Simulation summary

Mo atom dissolved interstitially in amorphous La2Si2O7, net charge +5, mean of per-cell minimum-energy sites by r²SCAN (remark: this method missed its lab check; a learned potential made the glass) -> nearest-neighbor distance of Mo 1.71 Å
adsorbate-free Au(111) surface, ordered monolayer of the alkyne C6H10 (R-C≡CH → RCC* + ½ H2, R = butyl) by rev-vdW-DF2 (remark: this kind of calculation missed its lab check; without the herringbone reconstruction) -> molecular areal density of lowest energy per molecule (candidates 3.92, 4.58 and 5.49) 3.92 molecules/nm²
SiH3SiH2 adsorbed on Si-terminated tetragonal MoSi2(112) precovered with 14.5 F per nm², 1.24 nm² cell by RPBE//rev-vdW-DF2 (remark: the same calculation in rev-vdW-DF2 missed its lab check on clean surfaces; the surface itself rearranges; the layer rearranges into a higher form than its reference, and a lower one may exist; an adsorbed state may be short-lived; the layer has a lower arrangement that the search missed; may include a further rebuilding of the surface) -> reaction energy of formation from gaseous SiH4 and gaseous H2 1.11 eV, ΔΔE_ads vs. clean surface (positive = weaker binding) 1.48 eV
polar Pca2_1 ZrO2(001) slab between the (110) faces of two tungsten electrodes shorted together, 8 cation planes thick, bcc W strained to fit the film, abrupt single-domain model, polarization counted from cubic fluorite, with 1/2 O removed for each outermost cation at its top interface, polarized toward the top interface by r2SCAN+rVV10 (remark: not checked against measurements) -> normal component of the electric field within the film (negative if directed against the polarisation) -1.1 MV/cm